Simulation summary

formula, symmetry, method, remark, B/G, longitudinal acoustic velocity [km/s], transverse acoustic velocity [km/s], Debye sound velocity v_D [km/s], Θ_D [K], minimum lattice contribution to the thermal conductivity [W m-1 K-1]
V-W-Mo compound V4W3Mo4, C2/m, r²SCAN, "metallic, and in good metals electrons carry most of the heat", 2.64, 5.80, 2.91, 3.26, 395, 1.1
Hf4C3As, P63/mmc, r²SCAN, "metallic, and in good metals electrons carry most of the heat", 1.38, 5.82, 3.53, 3.90, 481, 1.2